amorphous In-Ga-Zn oxide (In:Ga:Zn = 3:1:1), O atom (bonded to 1 In and 3 Zn at 1.92 to 2.15 Å), defect-free, quenched sample 1 by DFT-r2SCAN (remark: such values missed their lab check; a learned potential made the glass) => nuclear quadrupole coupling constant C_Q of ¹⁷O -3.46 MHz, EFG asymmetry parameter η 0.33
polar Pca2₁ phase of Hf0.5Zr0.5O2 with 9.38 cat.% Ti, zero external stress, random alloy modelled by one Zr15Hf14Ti3O64 SQS by r2SCAN+rVV10 => unit-cell volume per cation site 33.18 Å3, mean polar off-site displacement of the anion sublattice from fluorite 0.268 Å
gas-phase reaction Ru(C2H5)Cp(CO)2 + Si(OH)4 → Ru(OSi(OH)3)(C2H5)(CO)2 + CpH, second reactant: a molecular model of a silanol, in a model with no Si-H; surface modeled: silica by r2SCAN-D4//ωB97X-D3(BJ) (remark: not checked against measurements; the saddle lies below the separated products; another of the model's groups binds in the highest saddle, which may lie too low; part of the path wasn't followed, so the barrier may be higher) => enthalpy barrier at 298 K with respect to the free reactants on the singlet potential energy surface 84.9 kJ mol⁻¹
AlN(0001) with three NH2 and one NH3 per four surface Al atoms, reaction N-H* + HfCp2Cl2 → N-Hf(C5H5)Cl2* + CpH (with that N pulled off the surface, so that the unit has no bond to the surface; HfCp2Cl2 = dichlorobis(cyclopentadienyl)hafnium), simulation cell cross-section 1.00 nm² by ωB97M-V//r2SCAN+rVV10 (remark: r2SCAN+rVV10 missed its lab check on barriers; a higher saddle may lie on the way; a lower path may exist; the polar slab has an unscreened field) => E_a from the adsorbed state 3.28 eV, ΔE_TS (vs. separated reactants) 2.40 eV
GeH4 adsorbed on TiN(111) with a full monolayer of O at the next N lattice sites and 1/3 ML H bonded to the O, molecular adsorbate, areal density 1.08 nm⁻² by r2SCAN+rVV10 (remark: an idealized termination) => net QTAIM charge of the adsorbate 0.02 e, work function change upon adsorption 0.12 eV
Ruddlesden-Popper-type Ba2TiO4, stress-free, space group Cmcm, the ideal Ruddlesden-Popper cell's axes a ≤ b, single domain at 0 K and fixed strain by DFT-PBEsol (remark: the same calculation in r2SCAN+rVV10 missed its lab check; functionals disagree over twofold along one direction; functionals give different space groups) => static dielectric constant ε_0 in the a direction 138, static dielectric constant along b 138, static dielectric constant along c 21.0
isolated neutral Y–Y atom pair, lowest-energy electronic state found by scalar-relativistic r2SCAN => ΔE from the lowest to the next-lowest electronic configuration found at R = 1.5 Å 0.74 eV, ΔE from the lowest to the next-lowest electronic configuration found at R = 1.6 Å 0.49 eV, ΔE from the lowest to the next-lowest electronic configuration found at R = 1.8 Å 0.11 eV, ΔE from the lowest to the next-lowest electronic configuration found at R = 2 Å 0.13 eV, ΔE from the lowest to the next-lowest electronic configuration found at R = 2.2 Å 0.05 eV, ΔE from the lowest to the next-lowest electronic configuration found at R = 2.4 Å 0.01 eV
InGaZnO4 in a low-density amorphous state at 4.75 g/cm³, In atom (neighbours O at 2.04, 2.07, 2.14, 2.16 and 2.30 Å; nearest metal Ga at 2.99 Å; 3.68 Å from the defect) at an O vacancy holding one H (charge 0; as H on metal; the missing O was bonded to 2 In and 1 Ga; nearest metals Ga at 1.7 Å, In at 2.7 Å, Zn at 3.3 Å, Ga at 3.3 Å and In at 3.4 Å) by HSE06 on r2SCAN geometries (remark: not checked against measurements; a learned potential made the glass; this method's Ga and In couplings were 30 to 70% too small in two measured radicals; the isotropic part lacks core polarization) => isotropic part of the ¹¹⁵In hyperfine tensor 66.4 MHz, weakest principal hyperfine coupling to the indium-115 nucleus 64.6 MHz, principal hyperfine parameter A_ii of ¹¹⁵In (second largest in magnitude) 65.1 MHz, ¹¹⁵In hyperfine coupling tensor principal component (largest in magnitude) 69.3 MHz
tetragonal ZrCd (space group P4/nmm), r²SCAN geometry by r2SCAN with spin–orbit coupling + Boltzmann transport with a constant relaxation time (remark: the same calculation in r2SCAN missed its lab check on Hall coefficients for a constant mean free path; a component's sign depends on the scattering that is assumed) => ordinary low-field Hall coefficient R_H for B ∥ a at 295 K (negative for electrons) 5.86 ×10⁻¹⁰ m³/C, ordinary Hall coefficient R_0 in the low-field limit (T = 295 K, H ∥ c, negative for electrons) 0.236 ×10⁻¹⁰ m³/C, directionally averaged low-field Hall coefficient R_0 at T = 295 K 3.99 ×10⁻¹⁰ m³/C
H3PO4-aided B-O hydrolysis step in the aqueous etching of borosilicate glass (cluster model BF2-OSi(OH)3), 3 additional explicit water molecules, 1 M etchant, associative mechanism by ωB97M-V/C-PCM//B3LYP-D4 (remark: this method missed its lab check) => Gibbs free energy of the reactant complex relative to the separated reactants at 25 °C 13.9 kJ mol⁻¹, G_rel of the 1st intermediate (adduct, T = 25 °C, referenced to separated reactants) -6.2 kJ mol⁻¹, ΔG of the second intermediate vs. separated reactants (adduct, 25 °C) -6.3 kJ mol⁻¹, TS3 free energy vs. free reactants (B-O bond rupture, 25 °C) 13.3 kJ mol⁻¹, relative free energy of the product complex (PC) at 25 °C, with the sum of the isolated reactants set to zero -15.1 kJ mol⁻¹
GeO + Cl⁺ + 2e⁻ channel in the electron ionization of gas-phase GeOCl by B2GP-PLYP-D3(BJ)//ωB97X-D3(BJ) (remark: not checked against measurements) => thermochemical onset at 0 K 13.99 eV
amorphous Al2O3 with 7.2 OH per nm², MoO2Cl2 adsorbed on a full inhibitor layer of hexamethyldisilazane (bound by SiMe3(NHSiMe3) + H* → SiC3H9* + SiC3H11N; 2.7 per nm²), less one molecule per cell,, 1.11 nm² cell by ωB97M-V//r2SCAN+rVV10 (remark: not checked against measurements; one patch of a glass that a learned potential made; the slab has a lower form) => adsorption energy of the intact molecule, negative when bound -1.26 eV
outward diffusion of H at the Rh(111) surface, the most weakly bound atom of an adsorbed layer of 14.2 H atoms/nm² (8 per cell), with the others left on the surface, from its most stable site up to 2.15 Å deep to that on the surface by RPBE on rescaled rev-vdW-DF2 geometries (remark: not checked against measurements) => overall activation barrier E_a (not ZPE-corrected) 0.13 eV
Mo(110) (clean surface), reaction Mo(NMe2)4 → Mo(NMe2)3* + NMe2* (Mo(NMe2)4 = tetrakis(dimethylamido)molybdenum) at a full inhibitor layer of aniline (bound by aniline → C6H6N* + ½ H2; 2.6 per nm²), less one molecule per cell,, simulation cell cross-section 1.54 nm² by rev-vdW-DF2//r2SCAN+rVV10 (remark: not checked against measurements) => ΔE_rxn (separated reactants → adsorbed products) -0.38 eV
rutile TiO2 with 4 interstitial H and 1 Ti vacancy in 16 formula units, lowest arrangement found, stress-free, space group C2/m, the ideal rutile cell's axes a ≤ b, single domain at 0 K and fixed strain by r2SCAN+rVV10 with PBEsol's Born charges and ε∞ (remark: this method missed its lab check; functionals disagree over twofold along one direction; functionals disagree on whether it's polar; undoped rutile TiO2 comes out much too soft) => mean static relative permittivity 224, static dielectric constant ε_0 in the a direction 132, static dielectric constant along b 132, static dielectric constant along c 409
reaction Cu(hfac)2* → Cu(hfac)* + hfac* on Al-terminated θ-CuAl2(001) precovered with 0.5 hfac per nm², 1.83 nm² cell, hfac: hexafluoroacetylacetonate by rev-vdW-DF2 (remark: this method missed its lab check on clean surfaces' barriers; an adsorbed state may be short-lived; it may split as it lands; the surface itself rearranges; no saddle was found on the path; the top lies below the separated reactants or products) => forward barrier on the proposed reaction coordinate, measured from the adsorbed reactant -0.02 eV